{"formula": "trigonal ordered Ta0.5Nb0.5S2", "sg": "No. 164", "xc": "r2SCAN", "energy of formation [eV/atom]": -1.17}
{"formula": "hexagonal RbScO2", "sg": "No. 194", "xc": "r2SCAN", "electronic permittivity behind the polarons": 3.76, "static permittivity behind the polarons": 16.7}
{"formula": "ZrSBr", "sg": "Pmmn", "case": "wavelength: 633, thickness: 10", "xc": "r2SCAN+rVV10, for the best-conducting or the mean polarisation", "energy of the lowest plasmon for the best-conducting or the mean polarisation [eV]": 2.27}
{"formula": "B1 yttrium monosulphide", "xc": "PBEsol, fully quasi-harmonic", "mean linear thermal expansion at 300 K in the full quasi-harmonic approximation by PBEsol [10⁻⁶/K]": 11.7}
{"formula": "SnS", "sg": "C2/m", "xc": "HSE06+D3", "computed least direct gap [eV]": 1.33, "density [g/cm³]": 5.45, "energy above competing phases [meV/atom]": 14, "lab value": "SnS (orthorhombic, Pnma): smallest direct gap = 1.3 eV, density = 5.22 g/cm³ (298 K)"}
{"formula": "NaSrP", "sg": "P-62m", "xc": "r2SCAN", "energy of formation [eV/atom]": -0.99}
{"formula": "Li2Mg(CN2)2", "sg": "P-3m1", "xc": "HSE06", "static permittivity": 7.4}
{"formula": "rhombohedral RbK3Nb3SbO12", "sg": "No. 166", "xc": "at 0 K, the Pockels tensor", "largest clamped Pockels coefficient r [pm/V]": 0.00, "largest clamped n³r over the permittivity along the field [pm/V]": 0.00, "clamped n³r in the best direction [pm/V]": 0.0}
{"formula": "orthorhombic GaPH2I2", "sg": "No. 20", "xc": "r2SCAN", "density [g/cm³]": 3.40, "energy above competing phases [meV/atom]": -23, "cohesive energy [eV/atom]": 2.61}
{"formula": "Al2TeO6", "sg": "P42/mnm", "xc": "DD-r2SCANH with spin-orbit coupling", "excess of the least direct gap over the band gap by DD-r2SCANH [eV]": 0.00}
{"formula": "monoclinic CsHgSO4", "sg": "No. 12", "xc": "r2SCAN+rVV10", "energy of formation [eV/atom]": -1.57}
{"formula": "orthorhombic CrSI", "sg": "No. 59", "xc": "r2SCAN+rVV10", "density-of-states mass of the electrons [mₑ]": 2.60, "electron mass in the lightest direction [mₑ]": 0.28, "electron mass in the heaviest direction [mₑ]": 24.32, "electrons' distance to the next band at their edge [eV]": 0.03, "density-of-states mass of the holes [mₑ]": 1.37, "hole mass in the lightest direction [mₑ]": 0.75}
{"formula": "Sc2CrO6", "sg": "C222", "xc": "r2SCAN", "volume [Å³/atom]": 15.8}
{"formula": "RbHg2TaF8", "sg": "P-31c", "xc": "HSE06", "electronic permittivity": 2.04, "lowest optical vibration at Γ [cm⁻¹]": -10, "highest vibration at Γ, with the longitudinal shift [cm⁻¹]": 689}
{"formula": "hexagonal sodium iodide", "sg": "No. 194", "xc": "r2SCAN", "electronic permittivity by r2SCAN": 3.21, "lab value": "NaI (phase not stated): electronic permittivity = 2.93 (4 K)"}
{"formula": "rhombohedral AuGeAs", "sg": "No. 160", "xc": "optB86b-vdW", "net moment [μB/atom]": 0.00}
{"formula": "monoclinic Na2ZrS3", "sg": "No. 12", "xc": "r2SCAN", "energy of formation [eV/atom]": -1.72}
{"formula": "orthorhombic HfZr2Sb3", "sg": "No. 63", "xc": "r2SCAN", "volume [Å³/atom]": 23.5}
{"formula": "tetragonal Rb2LiH2(BH4)", "sg": "No. 115", "xc": "the Bethe-Salpeter equation (on r2SCAN's bands)", "binding energy of the lowest singlet exciton by the Bethe-Salpeter equation [eV]": 0.937, "height of the lowest singlet exciton above the lowest triplet [meV]": 269.0}
{"formula": "TiSb2O6", "sg": "R3", "xc": "r2SCAN+rVV10", "density [g/cm³]": 5.56, "cohesive energy [eV/atom]": 5.05}
{"formula": "trigonal Pt2Te3", "sg": "No. 164", "xc": "HSE06", "computed band gap [eV]": 0.00}
{"formula": "monoclinic Bi2Cl", "sg": "No. 12", "xc": "r2SCAN+D4", "frequency of ²⁰⁹Bi's highest NQR line [MHz]": 272.0}
{"formula": "orthorhombic NaInSnO4", "sg": "No. 62", "xc": "r2SCAN", "density [g/cm³]": 6.12, "energy above competing phases [meV/atom]": 31, "cohesive energy [eV/atom]": 4.45}
{"formula": "monoclinic Ti(SCN)2Cl2", "sg": "No. 13", "xc": "r2SCAN+D4", "density [g/cm³]": 1.89, "energy above competing phases [meV/atom]": 199}
{"formula": "LiBH4", "sg": "Pnma", "xc": "rev-vdW-DF2", "volume [Å³/atom]": 8.4}
{"formula": "monoclinic Tm(OH)2Cl", "sg": "No. 11", "xc": "vdW-DF-cx", "density [g/cm³]": 5.86, "energy above competing phases [meV/atom]": -38}
{"formula": "HfAl2", "sg": "Fd-3m", "xc": "r2SCAN", "resistivity at 300 K of a square wire 8 nm wide in r2SCAN [μΩ cm]": 79.2}
{"formula": "CsCl-type YMg", "xc": "r2SCAN", "density [g/cm³]": 3.39, "cohesive energy [eV/atom]": 3.03, "states at Fermi level [per eV per atom]": 1.198}
{"formula": "orthorhombic K2SrMgI4Br2", "sg": "No. 36", "xc": "HSE06", "computed least direct gap [eV]": 4.79}
{"formula": "hexagonal ordered W0.5Mo0.5S2", "sg": "No. 187", "case": "carriers: electrons", "xc": "HSE06", "electron mass in HSE06, in the lightest direction [mₑ]": 0.45, "electron mass in HSE06, in the heaviest direction [mₑ]": 0.52, "density-of-states mass of the electrons in HSE06 [mₑ]": 1.10, "assured density-of-states mass of the electrons in HSE06 [mₑ]": 1.09, "complexity factor of the electrons in HSE06": 3.3, "assured complexity factor of the electrons in HSE06": 3.3}
{"formula": "trigonal Ti3NbPb2C2", "sg": "No. 156", "xc": "PBEsol with the coupling to phonons", "Sommerfeld coefficient γ [mJ/(mol K²)]": 19.94}
{"formula": "hexagonal ordered In0.5Ga0.5Te", "sg": "No. 186", "xc": "HSE06+D3", "volume [Å³/atom]": 31.2}